Calculated properties

Crystal, Space group, Case, Theory, Result
Ge3Pd2Pt4, Amm2, -, DFT-PBE, crystallographic density Dx 14.31 g/cm³; avg. NN distance rNN 2.537 Å; lattice parameter a 3.485 Å; unit-cell parameter b 11.75 Å; c 6.865 Å; mean distance between the palladium site and the 4 closest atoms 2.529 Å
MoSi4Ti2Zr, Pm, -2% uniaxial strain parallel to [001], DFT-PBE, calculated Eg 0.00 eV
AuZn2, I4/mmm, +2.25% uniaxial strain parallel to [110], PET-MAD-S 1.6 (machine-learned potential), volume per atom 15.4 Å³/atom
CrFeAs2, P-3m1, +1.5% biaxial strain in the (0001) plane, DFT (LDA), net spin moment 0.61 μB per atom
AuCuF2, R3m, 1.5 GPa, SevenNet-0 (machine-learned potential), volume per atom 13.4 Å³/atom
ordered AlP0.75As0.25, Cm, -, PET-OMAD-S (machine-learned potential), B0 79 GPa
La2Fe3Ge5, Ibam, -, DFT-PBE, net spin moment 0.35 μB per atom
MgPb2Se2Te, P-3m1, "under uniaxial strain of +2.4% in the [0001] direction, other dimensions fixed", DFT-PBEsol, lowest zone-center optical phonon frequency (negative if imaginary) 48.13 cm-1
ordered Si0.5Ge2.5N4, I-4, -, PET-MAD-S 1.6 (machine-learned potential), elastic constant C44 171.1 GPa; νH 0.273; Vickers hardness (empirical model) 17.73 GPa; longitudinal wave velocity of the polycrystalline aggregate 8.300 km s⁻¹; transverse acoustic velocity vT in polycrystalline form 4.636 km s⁻¹; elastic Debye temperature θD 692.5 K
BiO3Ti, Pm-3m, 6 GPa, WC, density of electronic states g(E) within roughly 0.2 eV on either side of the Fermi level 0.432 states/eV per atom
Te3Ti2, P-31c, +0.8% uniaxial strain parallel to [0001], DFT-r2SCAN, volume per atom 25.4 Å³/atom
InScSn, F-43m, -, DFT-PBEsol, lowest zone-center optical phonon frequency (negative if imaginary) 109.8 cm-1